Simulation summary

Sc₆IrSb₂(101̄0) surface (space group P6̄2m), t_film = 6.6 Å / HSE06 (remark: doubtful: it includes the strain energy of another functional's geometry) / surface energy σ 1.00 J m-2